First-principles data

DFT (r2SCAN) gives Ba3Cu3Zn8 (Immm) a spectral extent of optical hyperbolicity of 0.00 eV and an average interband contribution to Im(ε) in the 800–2500 nm range of 30.

DFT (r2SCAN) predicts that orthorhombic CaRuO3 (Pnma) has an elastic tensor component C11 of 302 GPa, an elastic tensor component C12 of 121 GPa, an elastic tensor component C13 of 179 GPa, an elastic tensor component C22 of 350 GPa, an elastic tensor component C23 of 112 GPa and an elastic tensor component C33 of 269 GPa.

DFT (r2SCAN) predicts that TaPt6Ga (P4/mmm) has an E_form of -0.64 eV atom⁻¹.

r2SCAN+rVV10 predicts that triclinic ordered Mg0.5Hg0.5Se (P1) has a first-neighbor distance r(Mg–Se) of 2.55 Å and a first-neighbor distance r(Hg–Se) of 2.57 Å.

DFT (r2SCAN) predicts that orthorhombic Ca3Pd3Cu2 (Cmcm) has an interband part of Im ε(ω) at a photon energy of 0.5 eV of 65, an interband part of Im ε(ω) at a photon energy of 0.75 eV of 39, an interband part of Im ε(ω) at a photon energy of 1 eV of 22, an interband part of Im ε(ω) at a photon energy of 1.25 eV of 20, an interband part of Im ε(ω) at a photon energy of 1.5 eV of 16 and an interband part of Im ε(ω) at a photon energy of 2 eV of 11.

DFT (r2SCAN) predicts that LaPtCu (P63/mmc) has a mean atoms-in-molecules (AIM) basin volume for La of 21.1 Å^3, a mean atoms-in-molecules (AIM) basin volume for Pt of 27.1 Å^3 and a mean atoms-in-molecules (AIM) basin volume for Cu of 16.4 Å^3.

DFT (r2SCAN) predicts that tetragonal TaV4Ru5 (P4/mmm) has an absorption cross section per unit volume of a small sphere in water from 400 to 700 nm of 6.7 μm²/μm³ and an absorption cross section per unit volume of a small sphere in water from 700 to 1350 nm of 3.3 μm²/μm³.

DFT (r2SCAN) gives ScMg2Al (Pmmm) a wavelength at the reflectance minimum of 390 nm and a minimum reflectance of the dip of 50 %.

DFT (r2SCAN) gives monoclinic CsSbO2 (C2/c) a mean atoms-in-molecules (AIM) basin volume for Cs of 36.5 Å^3, a mean atoms-in-molecules (AIM) basin volume for Sb of 25.6 Å^3 and a mean atoms-in-molecules (AIM) basin volume for O of 16.9 Å^3.

r2SCAN+rVV10 predicts that monoclinic C13H18F3NO4 (P2_1) has a C 2p PDOS per atom integrated over occupied states of 2.6, an occupied C 2p band center relative to the valence band maximum of -4.91 eV, a H 1s PDOS per atom integrated over occupied states of 0.7, an occupied H 1s band center relative to the valence band maximum of -4.84 eV, an O 2p PDOS per atom integrated over occupied states of 4.6 and an occupied O 2p band center relative to the valence band maximum of -3.30 eV.

DFT (r2SCAN) predicts that cubic BaPd4Si12 (Im-3) has a mean atoms-in-molecules (AIM) basin volume for Ba of 22.8 Å^3, a mean atoms-in-molecules (AIM) basin volume for Pd of 20.1 Å^3 and a mean atoms-in-molecules (AIM) basin volume for Si of 16.5 Å^3.

r2SCAN+U predicts that MgV4O8 (Pm) has an elastic tensor component C11 of 246 GPa, an elastic tensor component C12 of 103 GPa, an elastic tensor component C13 of 121 GPa, an elastic tensor component C22 of 289 GPa, an elastic tensor component C23 of 83.3 GPa and an elastic tensor component C33 of 210 GPa.

DFT (r2SCAN) gives tetragonal ordered BaAg2Sn1.5Ge0.5 (P-4m2) a mean atoms-in-molecules (AIM) basin volume for Ba of 27.7 Å^3, a mean atoms-in-molecules (AIM) basin volume for Ag of 24.1 Å^3, a mean atoms-in-molecules (AIM) basin volume for Sn of 28.0 Å^3 and a mean atoms-in-molecules (AIM) basin volume for Ge of 24.9 Å^3.

hybrid DFT (HSE06) predicts that Ba3Zn2Bi2Sb2 (C2/m) has a computed VBM–CBM gap of 0.00 eV.

DFT (r2SCAN) predicts that orthorhombic Ca2AgNiN2 (Pmmm) has an electric field gradient V_zz at Ag of -24.2 ×10²¹ V/m², a η of the EFG at Ag of 0.29, an electric field gradient V_zz at Ca of 2.11 ×10²¹ V/m², a η of the EFG at Ca of 0.42, a Ca NQCC (absolute value) of 2.08 MHz and a highest-frequency Ca NQR line of 0.438 MHz.

r2SCAN+U gives monoclinic Li4NiPd3O8 (C2/m) an effective mass of holes at an angle of 20° to [101] of 1.0 m0, a hole mass along the b-axis of 4.2 m0 and an effective mass of holes at an angle of 17° to [10−1] of 11 m0.